{"formula": "rock-salt RbCl", "xc": "HSE06@PBE", "calculated electronic band gap [eV]": 6.33, "lab value": "band gap 8.35 eV (NaCl structure)"}